Calculated properties

Task: estimate the GW (G0W0 from r²SCAN) result for Sr2AuO2I in R-3m.
Answer: theoretical smallest direct gap 3.860 eV